Computed values

According to SCAN, ThCr2Si2-type BaFe2As2 has an electronic DOS in a window of about ±0.4 eV centered on the Fermi energy of 0.751 states/eV per atom. At the DFT-PBEsol level, FrAlPo2(100) [C2/c] (11.2 Å thick layer) shows a valence band maximum below the vacuum level of 4.25 eV. At the DFT-PBEsol level, GdMn2Si2(100) [I4/mmm] (7.7 Å thick layer) shows an average nearest-neighbor distance of 2.448 angstrom, a slab thickness between the outermost nuclei of 5.862 angstrom and a shortest nearest-neighbor distance of 2.306 angstrom. At the PBEsol+SOC level, the (110) surface of Y2V2O7 [C2/m] (5.3 Å film) (remark: doubtful: it includes the strain energy of another functional's geometry) shows a surface energy per unit area of 1.06 J m-2. According to DFT-PBEsol, N(C) (site 7 of 8) in W2MoSi5C8 [R3m] (12.5% N doping) has an electronic DOS in a window of about ±0.4 eV centered on the Fermi energy of 0.397 states/eV per atom. According to DFT-PBEsol, ZrNbMn4(10-10) [P-3m1] (4.2 Å thick layer) has an electronic DOS in a window of about ±0.2 eV centered on the Fermi energy of 1.452 states/eV per atom, a spin polarization around the Fermi energy of 7.82 % and a max. atomic spin moment ms of 3.003 Bohr magnetons. At the DFT-PBEsol level, Mn2Fe3Al3 [Immm] shows an atomic volume of 11.1 Å^3/atom. According to BEEF-vdW, Cu(Cr) (site 1 of 2) in Cr3C2 [Cmcm] (1/18 substitution) has an electronic DOS in a window of about ±0.4 eV centered on the Fermi energy of 0.770 states/eV per atom. At the DFT-PBEsol level, WMo4Rh5 [P4/mmm] shows a compression modulus of 302 GPa. According to GAM, MgCu2SiSe4(100) [I-42m] (5.7 Å thick layer) (remark: doubtful: it includes the strain energy of another functional's geometry) has a surface energy per unit area of 0.27 J m-2. According to PET-MAD-S 1.6 (machine-learned potential), PtAg3 [P-6m2] has a GH of 37.11 GPa, a Hill Young's modulus EH of 100.8 GPa, an elastic stiffness coefficient c11 of 208.0 GPa, an elastic stiffness coefficient c12 of 98.47 GPa, an elastic stiffness coefficient c13 of 70.30 GPa and an elastic stiffness coefficient c33 of 182.5 GPa. At the DFT-PBEsol level, Co5Pt2 [C2/m] shows an atomic volume of 11.9 Å^3/atom. At the hybrid DFT (HSE06) level, Sc2PdCu2 [I4/mmm] (remark: doubtful: it includes the strain energy of another functional's geometry) shows an E_form of -0.57 eV/atom. According to SOGGA, WRh2(010) [Pnma] (6.5 Å thick layer) has an electronic DOS in a window of about ±0.2 eV centered on the Fermi energy of 1.054 states/eV per atom. At the HISS level, CeTiGe [I4/mmm] shows a calculated electronic band gap of 0.00 eV. As measured, CeTiGe (tetragonal, P4/nmm) has a band gap of 0 eV (a metal, no gap). At the PET-OMat-S (machine-learned potential) level, Ag substituting for Ni (5-fold site) in Sr2CuNi3Sb4 [C222] (1 in 9) shows a ΔE_sub of 0.52 eV.